| Compound | Space group | System | Method | Result |
|---|---|---|---|---|
| CrB-type NiB | - | substitutional phosphorus impurity at the boron site, 1 in 12 | r²SCAN+rVV10 | electronic density of states near the Fermi level (within about 0.4 eV) 0.347 states/eV per atom |
| TaCaBa₂O₆ | No. 12 | neutral native barium interstitial, 30-atom cell | r²SCAN+SOC | electronic density of states near the Fermi level (within about 0.4 eV) 0.528 states/eV per atom |
| In₅Rh | No. 51 | neutral nitrogen interstitial, 24-atom cell | AM05 | electronic density of states near the Fermi level (within about 0.4 eV) 0.379 states/eV per atom |
| PaP₂ | No. 129 | neutral protactinium vacancy defect, 24-atom cell | rMS-RPBEl | electronic density of states near the Fermi level (within about 0.4 eV) 0.575 states/eV per atom |
| GaCuPt₂Sr | No. 119 | substitutional palladium impurity at the copper site, 1 in 5 | HSE06 hybrid DFT | electronic density of states near the Fermi level (within about 0.4 eV) 0.327 states/eV per atom |
| GaFeHf₄ | No. 124 | substitutional lead impurity at the gallium site, 1 in 4 | HSE06 hybrid DFT | electronic density of states near the Fermi level (within about 0.4 eV) 0.626 states/eV per atom |
| Ge2TeSe6 | C2/m | - | vdW-DF3-opt2 | electronic density of states near the Fermi level (within about 0.4 eV) 0.250 states/eV per atom |
| Mo₇Ta | No. 123 | - | MS-B86bl | electronic density of states near the Fermi level (within about 0.4 eV) 0.510 states/eV per atom |
| Nb3W4Mo | P4/mmm | - | r2SCAN meta-GGA | electronic density of states near the Fermi level (within about 0.4 eV) 0.509 states/eV per atom |
| Ta3Ti3WCo5 | Imm2 | - | TASK | electronic density of states near the Fermi level (within about 0.4 eV) 0.610 states/eV per atom; spin polarization ratio near the Fermi energy 62.98 %; largest on-site spin moment 1.484 Bohr magnetons |
| NiSr₂Ge | No. 160 | - | BLYP | electronic density of states near the Fermi level (within about 0.4 eV) 0.790 states/eV per atom |
| SrPd2Ga | P63/mmc | neutral H interstitial, 32-atom cell | HSE06 hybrid DFT | electronic density of states near the Fermi level (within about 0.4 eV) 0.361 states/eV per atom |